Crystal; Space group; Functional; Net moment [μB per atom]
BaFeO2Br; C2/m; r2SCAN+U; 0.00
HfFeGe₂; Pbam, No. 55; DFT-r2SCAN; 0.00
ZrMnSi; P4/nmm, No. 129; DFT-r2SCAN; 0.00
Ba₈Pd₃Ag; R3̄m, No. 166; r2SCAN+rVV10; 0.06
CsPu₂O₆; P1̄, No. 2; r2SCAN+U; 0.56
Li₂PaI₆; P3̄1c, No. 163; r2SCAN+rVV10; 0.00
Y3ScSb2; Immm; r2SCAN+rVV10; 0.42
CoCu2Al3; P4/mmm; DFT-r2SCAN; 0.12
MgMnIn₄Se₈; R3m, No. 160; r2SCAN+rVV10; 0.00
Eu₆SeO₁₂; R3̄, No. 148; DFT-r2SCAN; 1.89
V₂CrGe; P4₂/mmc, No. 131; DFT-r2SCAN; 0.00
Ag6CuCl12; P-1; r2SCAN+U+rVV10; 0.05
Fe₅(TeO₃)₆Cl₂; P1, No. 1; r2SCAN+U+rVV10; 0.45
Ba₂Ru₇O₁₈; P1̄, No. 2; DFT-r2SCAN; 0.00
ordered Cs₁.₅Rb₀.₅RhO₃; C2/m, No. 12; r2SCAN+rVV10; 0.00
K₂PuTiTe₄; P2/m, No. 10; r2SCAN+rVV10; 0.75
RbPu2F8; C2/m; DFT-r2SCAN; 0.82
LiTl₂NpCl₆; P2₁/c, No. 14; r2SCAN+U; 0.40
C₁₀H₁₀Br₂Cl₄CuN₂; C2/c, No. 15; r2SCAN+rVV10; 0.03
SrMnNiP₂; I4̄m2, No. 119; DFT-r2SCAN; 0.60
Fe₄Al₃Si; P4/mmm, No. 123; DFT-r2SCAN; 0.00
MgFe₂B₄; Immm, No. 71; DFT-r2SCAN; 0.00
Ca₆In₂NF; Fm3̄m, No. 225; DFT-r2SCAN; 0.06
MnPd₈Sn₂; Immm, No. 71; DFT-r2SCAN; 0.00
KPaTe₂; R3̄m, No. 166; r2SCAN+rVV10; 0.00
Ba8Mg2Au; C2/m; DFT-r2SCAN; 0.15
HfCo₂Sn₂; Pmmn, No. 59; DFT-r2SCAN; 0.14
Rb₂UBr₅; Pnma, No. 62; r2SCAN+U; 0.38
Ce₂O(PO₄)₂; Cmce, No. 64; DFT-r2SCAN; 0.00
LaMnN₃; P1̄, No. 2; DFT-r2SCAN; 0.00
TaMoFe4; P-3m1; DFT-r2SCAN; 1.59
Ca₃VCl₈; R3̄m, No. 166; r2SCAN+U+rVV10; 0.00